With rev-vdW-DF2//r²SCAN+rVV10, we obtain for the reaction O-Mn(EtCp)* + H2 → O-MnH* + EtCpH (co-reactant's ligand exchange; following O-H* + Mn(EtCp)2 → O-Mn(EtCp)* + EtCpH; the grafted Mn is bonded to one O and one OH of the surface) on SiO2(101) surface (α-cristobalite) bearing 4.9 OH/nm² as single silanols (1.63 nm² cell) (remark: r2SCAN+rVV10 missed its lab check on barriers) an activation barrier (from the adsorbed state) of 1.04 eV, a transition-state energy (relative to the separated reactants) of 1.00 eV, a reverse barrier (from the adsorbed products) of 0.59 eV and an overall barrier (largest rise from any state to a later one, desorption included) of 1.26 eV. With rev-vdW-DF2//r²SCAN+rVV10, we obtain for the reaction O-H* + AlH3(NMe3) → O-AlH2(NMe3)* + H2 (first ligand exchange) on hydroxylated α-Al2O3(0001) (15.3 bridging OH nm⁻²) (1.37 nm² cell) (remark: r2SCAN+rVV10 missed its lab check on barriers; a higher saddle may lie on the way) an activation barrier (from the adsorbed state) of 0.66 eV, a transition-state energy (relative to the separated reactants) of -0.43 eV and a reverse barrier (from the adsorbed products) of 1.17 eV.